When an O atom (bonded to 2 In and 2 Zn; 3.39 Å from the defect) at an O vacancy with one H 3.6 Å away (charge -1; as H on metal; the missing O was bonded to 1 In and 3 Zn; the metals nearest to the vacant site are In at 2.0 Å, Zn at 2.1 Å, In at 2.4 Å, In at 2.6 Å and Zn at 3.1 Å) in amorphous InZnO_x (In/Zn = 1/1) is calculated with r2SCAN (remark: such values missed their lab check; a learned potential made the glass; it may ionize in a larger cell; metals trap two of the electrons, and in HSE06 such forms are almost never as stable as charge +1), the quadrupole coupling C_Q of ¹⁷O is -3.59 MHz and the field-gradient asymmetry η is 0.31. When a zinc atom occupying an aluminum lattice site complexed with a carbon atom occupying an aluminum lattice site in corundum (alumina) (charge -1, spin 1/2, about C1 symmetry, nucleus: C with 3 O at 1.36 to 1.40 Å, part of the defect and with the most spin) is calculated with r²SCAN on HSE06 geometries (remark: in a test radical the isotropic part was over 25% off the all-electron value), the isotropic ¹³C hyperfine coupling a is 435 MHz and the axial ¹³C hyperfine coupling b (A∥ = a + 2b) is 83.4 MHz. We ran RPBE//r²SCAN+rVV10 on the reaction H* + H* → H2(g) (recombinative desorption) at two bonded surface atoms (Sc-H and N-H) on otherwise unpassivated GaN(10-10) surface (1.32 nm² surface cell) (remark: not checked against measurements) and found that its reaction energy (to the separated products) is 0.52 eV, its reaction energy (to the adsorbed products, before desorption) is 0.40 eV and its desorption energy of the gaseous product is 0.12 eV. When aqueous [Co(H3SiO4)(OH)(H2O)4]⁺ (octahedral, singlet, ligand bound by 1 O, protonated at O ×3; ligand, in any protonation state: silicate) is calculated with B3LYP-D4/C-PCM with no outer waters, the bond length from Co to the ligand's O is 1.870 Å, the bond length from Co to hydroxide is 1.857 Å, the shortest bond length from Co to water is 1.934 Å and the longest bond length from Co to water is 1.983 Å. We ran LAK on r²SCAN geometries on an H atom (of a hydroxyl; nearest O at 1.000 and 1.55 Å; its O has Zn at 1.91 Å (which has 3 O), Zn at 1.96 Å (4 O)) at interstitial H (charge -1; as a hydroxyl; nearest metals Zn at 2.4 Å, Zn at 2.4 Å, Zn at 2.5 Å, In at 2.5 Å and In at 3.1 Å) in amorphous InZnO_x (In/Zn = 5/1) (remark: such values missed their lab check, which had only other elements; a learned potential made the glass; metals trap two of the electrons, and in HSE06 such forms are almost never as stable as charge +1; includes a lasting rearrangement of the glass) and found that its quadrupole coupling C_Q of ²H is 0.183 MHz and its field-gradient asymmetry η is 0.01. When an antiparallel bilayer of GaSe-type AlSe on PtSe2 sliding from AbC AccA to AbC BaaB stacking (stacking written from the bottom layer up, anion sites capitalized, lattice mismatch fully accommodated by strain) is calculated with HSE06-D3(BJ) on r²SCAN+rVV10 geometries (remark: not checked against measurements), the change in the electrostatic potential step (vacuum above minus below) is -68.6 mV and the switchable 2D polarization (half the magnitude of the change in the vertical dipole per area) is 0.304 pC/m. When the etch step (*N)2Si(OH)2 + H2O(g) → (*N)Si(OH)3 + *NH (H2O breaking the Si-N back bond, with a neighbouring group of the surface as the proton's relay; once the site has reacted with 1 H2O) on β-Si3N4(10-10) slab capped with 4.5 NH2/nm² and 4.5 NH/nm² (1.32 nm² surface cell) is calculated with HSE06-D3(BJ)//r²SCAN+rVV10 with a CCSD(T) cluster correction (remark: not checked against measurements), the adsorption energy before reaction (negative if bound) is -0.60 eV and the reaction energy (from the separated reactants to the product) is -0.20 eV. We ran r²SCAN-D4//ωB97X-D3(BJ) on the gas-phase dissociative electron attachment e⁻ + LaCp2Br → LaCp2⁻ + Br (remark: not checked against measurements; a ground state's spin is unsure) and found that its thermochemical threshold energy at 0 K is 4.20 eV. When a vacant Si site near the interface between a pseudomorphic Si0.75Ge0.25 layer and its Si(001) substrate (z = 3.4 Å into Si, with z = 0 at interface 1) is calculated with TASK (remark: one site in one model; one charge is only metastable; a nearby site is lower; a lower state of another sort isn't counted; the same calculation in HSE06 missed its lab check), the transition level above valence band of Si0.75Ge0.25 (+1/0) is -0.24 eV. When a zirconium atom occupying a zinc lattice site in Zn3MgSe4 [P-43m] (chemically ordered alloy) is calculated with r²SCAN with HSE06 band edges, the zero phonon line (hole capture at charge +1) is 1.46 eV, the relaxation energy (hole capture at charge +1) is 0.35 eV, the mean phonon energy (hole capture at charge +1) is 26 meV, the lower bound on the Huang Rhys factor (hole capture at charge +1) is 13.7, the classical barrier to nonradiative capture (hole capture at charge +1) is 0.86 eV and the emission width at 300 K (hole capture at charge +1) is 0.33 eV. We ran r2SCAN on an O atom (bonded to 1 In and 3 Zn; 3.21 Å from the defect) at an O vacancy holding one H (charge -1; as H on metal; the missing O was bonded to 1 In and 3 Zn; nearest metals Zn at 1.9 Å, Zn at 2.1 Å, Zn at 2.1 Å, In at 2.2 Å and Zn at 3.1 Å) in amorphous InZnO_x (In/Zn = 1/3) (remark: such values missed their lab check; a learned potential made the glass; it may ionize in a larger cell; metals trap two of the electrons, and in HSE06 such forms are almost never as stable as charge +1) and found that its quadrupole coupling C_Q of ¹⁷O is 3.00 MHz and its field-gradient asymmetry η is 0.44. When the reactant complex of the gas-phase protolysis NbF4I + HI → NbF3I2 + HF (singlet) is calculated with r²SCAN-D4//ωB97X-D3(BJ) (remark: not checked against measurements), the enthalpy at 298 K relative to the separated reactants is -17.5 kJ/mol. We ran r²SCAN+rVV10//rev-vdW-DF2 on SiH3CH3_ad → CH3_ad + SiH3_ad on Cl-precovered Mo3Si(110) (Si-term., 8.9 Cl_ad/nm²) (surface cell area 1.35 nm²) (remark: the same calculation in rev-vdW-DF2 missed its lab check on clean surfaces' barriers; the layer rearranges into a higher form than its reference, and a lower one may exist) and found that its activation barrier from the adsorbed reactant is 3.01 eV, its reverse activation barrier from the separately adsorbed products is 1.38 eV and its energy of the transition state relative to the gas-phase reactant is 2.71 eV. When HNMe2 adsorbed on zinc-blende ZnS(110), with one H2S for each top Zn, a third of them split into SH and H (adsorbed without dissociation, 0.82/nm²) is calculated with r²SCAN+rVV10 (remark: not checked against measurements; the surface is metastable, as it has a lower form; at best metastable, as a reacted form is lower in r2SCAN+rVV10), the adsorption energy (negative if bound) is -0.45 eV. We ran harmonic transition-state theory on RPBE//rev-vdW-DF2 on the reaction Co(CO)3(NO)* → Co(CO)2(NO)* + CO* on Al/Co-terminated CoAl(110) precovered with 4.4 CH3 per nm² (0.91 nm² cell) (remark: the layer rearranges into a higher form than its reference, and a lower one may exist; the saddle has no imaginary mode on a rigid slab; may be too fast, as any rise to the separated fragments isn't counted; further bonds break past the saddle) and found that its log10 of the forward rate constant in s⁻¹ (200 °C) is 12.7, its log10 of the forward rate constant in s⁻¹ (300 °C) is 12.7 and its log10 of the forward rate constant in s⁻¹ (400 °C) is 12.7. We ran rev-vdW-DF2 on the transition state for diffusion of F into the Ru/Si-terminated CsCl-type RuSi(110) surface (9.6 at./nm² of adsorbed F (7 per simulation cell), path linking the weakest-bound atom's most stable surface and subsurface (to 2.15 Å depth) sites, others as surface spectators) (remark: the saddle leads to a state with a displaced host atom) and found that its vibrational frequency of F in the fixed host (lower of two modes across the path) is 295 cm⁻¹ and its vibrational frequency of F in the fixed host (higher of two modes across the path) is 557 cm⁻¹. We ran DD-PBE0 on HSE06 geometries on a missing oxygen atom complexed with a tungsten atom occupying a hafnium lattice site in HZO (HfZrO4) [Pc] (polar orthorhombic phase, alternating Hf/Zr (001) layers, charge state -1, S = 1/2, O site coordinated by 1 Hf and 2 Zr (average distance 2.11 Å), approximately C1 symmetry) (remark: this charge is never the stable one; the ground state is unsure) and found that its net spin on all the Hf atoms is 0.01 electrons, its net spin on all the O atoms is 0.19 electrons, its net spin on all the W atoms is 0.81 electrons and its net spin on all the Zr atoms is -0.01 electrons. We ran G0W0@ωB97X-D3(BJ)//ωB97X-D3(BJ) on gaseous GeH2(iPr) (name: dihydrido(isopropyl)germanium) (remark: not checked against measurements) and found that its binding energy of occupied level 13 (counted from the highest, with levels of like energy grouped) is 19.6 eV, its binding energy of occupied level 14 (counted from the highest, with levels of like energy grouped) is 22.5 eV and its binding energy of occupied level 15 (counted from the highest, with levels of like energy grouped) is 25.0 eV. We ran HISS on a vacant O site near the amorphous Al2O3/monolayer MoS2 interface (molecular O2 reference state, Fermi level at Ev of the MoS2 monolayer, site bonded to 3 Al lying 5.2 Å into amorphous Al2O3 from interface 1) (remark: one site in one model; not checked against measurements) and found that its formation energy (charge 0) is 6.63 eV. When a surface Ti atom (bonded to 9 Ti, and to Co of the adsorbate; level with the adsorbate-free surface's top heavy atom) beside the adsorbed product of the step CoCp(CO)2 → Co(C5H5)(CO)* + CO* on bare Ti(0001) (coverage 0.84 per nm²) is calculated with RPBE ΔSCF on r²SCAN+rVV10 geometries (remark: its lab check passed, but had no case like this; the product may have lower forms), the core-level Ti 2p3/2 binding energy (from the Fermi level, calibrated to one measured line) is 453.66 eV and the core-level Ti 2p3/2 binding-energy shift (relative to the substrate's own line) is -0.08 eV. When anti-site disordering in zirconium disilicide (ZrSi2) [Cmcm] (S_LRO = 0.76, versus 1 for the ordered crystal and 0 for random site occupancy) is calculated with LDA on PBEsol geometries (remark: the lattice partly rebuilt itself on relaxing), the density of states at the Fermi level is 0.32 states/(eV atom) and the energy above the perfect crystal is 0.230 eV/atom. We ran ωB97M-V/SMD//B3LYP-D4 on hydrolysis of the Ge–O bond of Ge(OH)F2-OSiH3 (a cluster model of SiGe oxide) in aqueous solution (microsolvated by 3 additional waters, in pure water, associative channel) (remark: this method missed its lab check; no saddle was found, so a constrained structure stands in for it) and found that its electronic energy of the first transition state relative to the separated reactants (Ge-O forms) is -32.0 kJ/mol. We ran r²SCAN ΔSCF on r²SCAN+rVV10 geometries on a C atom (bonded to 2 C and Si, and to Mo of the surface) of intact adsorbed SiPh(OMe)3 on uncovered (110) face of molybdenum (surface concentration Γ = 0.65 nm⁻²) (remark: its lab check passed, but had no case like this) and found that its core-level C 1s binding energy (from the Fermi level, calibrated to one measured line) is 283.98 eV. When a short-circuited VN(111)/Al0.86Sc0.14N(0001)/VN(111) capacitor with a wurtzite film and V-terminated electrodes (idealized single-domain stack with sharp interfaces, film of 8 cation planes with minority cations ordered in zigzag chains, its in-plane lattice imposed on VN (NaCl prototype)) is calculated with PBEsol with a finer k-mesh on r²SCAN+rVV10 geometries (remark: the same calculation in r2SCAN+rVV10 missed its lab check; includes any change in the interface's bonding), the change in the electron barrier on polarization switching (pointing away from the electrode minus toward it) is -0.84 eV. We ran transition-state theory with Eckart tunneling on ωB97M-V//ωB97X-D3(BJ) on the gas-phase protolysis Cu(dmap)2 + CH3OH → Cu(CH3O)(dmap) + Hdmap (Hdmap: 1-dimethylamino-2-propanol, dmap: 1-dimethylamino-2-propoxide) (remark: this method missed its lab check on rates; in ωB97M-V at 300 °C it's limited by the products' separation, so only an upper bound; overstated, as the saddle lies below the reactants) and found that its log10 of the reaction probability per collision (100 °C, high-pressure limit) is -10.3, its log10 of the reaction probability per collision (200 °C, high-pressure limit) is -7.6, its log10 of the reaction probability per collision (300 °C, high-pressure limit) is -6.0 and its log10 of the reaction probability per collision (400 °C, high-pressure limit) is -5.5. When Ru(dmbd)(CO)3 adsorbed on Ru(10-15) precovered with 5.9 NH per nm² (1.69 nm² cell, dmbd: 2,3-dimethylbutadiene) is calculated with RPBE//rev-vdW-DF2 (remark: the same calculation in rev-vdW-DF2 missed its lab check on clean surfaces; the layer rearranges into a higher form than its reference, and a lower one may exist; an adsorbed state may be short-lived; the search may have missed a lower arrangement of the layer), the adsorption energy (negative if bound) is -0.28 eV. When an O atom (neighbours Ga at 1.88 Å (which has 4 O), Zn at 1.98 Å (4 O), Zn at 2.15 Å (5 O), In at 2.23 Å (6 O)) in amorphous oxide with a metal composition of In:Ga:Zn = 2:1:1 (melt-quench model no. 8, without defects, 1 eV smearing, energy calibration from the experimental ZnO peak position) is calculated with r²SCAN with a full core hole (remark: such values missed their lab check; a learned potential made the glass), the onset of the O K-edge absorption (where the cross-section reaches 0.25 Mb) is 532.24 eV, the centroid of the O K-edge absorption (over 528 to 548 eV) is 538.71 eV, the peak energy of the O K-edge absorption (1st of 3 peaks) is 534.5 eV, the peak energy of the O K-edge absorption (2nd of 3 peaks) is 538.6 eV and the peak energy of the O K-edge absorption (3rd of 3 peaks) is 541.7 eV. We ran HSE06 on a zinc atom occupying a gallium lattice site complexed with a manganese atom occupying a gallium lattice site in wurtzite gallium nitride (charge 0, spin 3/2, about Cs symmetry, nucleus: Ga with 4 N at 1.93 to 2.00 Å, 3.18 Å from the atom with the most spin) (remark: the isotropic part lacks core polarization) and found that its principal ⁶⁹Ga hyperfine value (smallest in size) is 17.6 MHz, its principal ⁶⁹Ga hyperfine value (middle in size) is 17.9 MHz and its principal ⁶⁹Ga hyperfine value (largest in size) is 20.4 MHz. When a sulfur atom occupying an oxygen lattice site complexed with a magnesium atom occupying a gallium lattice site in beta-gallium oxide [C2/m] (most stable configuration of each charge state) is calculated with DD-r²SCAN (remark: not checked against measurements), the relaxation volume (charge +3, Fermi level at the valence band top) is 16.8 Å³, the relaxation volume (charge +3, Fermi level at the conduction band bottom) is 38.3 Å³, the slope of the formation energy with tensile biaxial strain in the (001) plane (charge +3, Fermi level at the valence band top) is -95 meV/% and the slope of the formation energy with tensile strain under uniaxial stress along [100] (charge +3, Fermi level at the valence band top) is 21 meV/%. We ran LC-ωPBE-D3(BJ)/SMD//B3LYP-D4 with no outer waters on the aqueous conversion of [Mg(C4H3O6)(H2O)4]⁻ (octahedral, singlet, ligand bound by 1 alcohol O and 1 alcohol OH, protonated at coordinated alcohol O) to [Mg(C4H3O6)(H2O)3]⁻ (octahedral, singlet, ligand bound by 1 alcohol O, 1 alcohol OH and 1 carboxyl O, protonated at coordinated alcohol O) (balanced by liquid water; ligand, in any protonation state: L-tartrate) (remark: not checked against measurements) and found that its standard Gibbs energy change at 25 °C is -10.8 kJ/mol. We ran r²SCAN-D4//ωB97X-D3(BJ) on the reaction of SiH(CH3)3 with HBr to form SiHBr(CH3)2 and CH4 in the gas phase (remark: the same calculation in ωB97M-V missed its lab check on activation energies) and found that its activation enthalpy at 298 K (from separated reactants, singlet path) is 121.0 kJ/mol. When the oxygen interstitial complexed with a missing germanium atom in zinc-blende SiGe (an ordered alloy, charge 0, C2v symmetry, local vibrational mode: the 2nd highest of 5, mostly of atoms other than the defect's O) is calculated with r2SCAN, the share of the mode's kinetic energy (on a Si 1.69 Å from the defect's O, the higher in share of 2 such) is 0.45, the share of the mode's kinetic energy (on a Si 1.69 Å from the defect's O, the lower in share of 2 such) is 0.45 and the share of the mode's kinetic energy (on the defect's O) is 0.09.